First-principles data

InGaZnO4 in a low-density amorphous state at 4.75 g/cm³, Zn atom (bonded to 5 O; to 4 O without the defect; 2.77 Å from the defect) at interstitial H (charge +1; as a hydroxyl; nearest metals Ga at 2.4 Å, In at 2.6 Å, Zn at 2.8 Å, Ga at 3.2 Å and Zn at 3.3 Å) by LAK on r2SCAN geometries (remark: such values missed their lab check; a learned potential made the glass) => quadrupole coupling C_Q of ⁶⁷Zn 43.9 MHz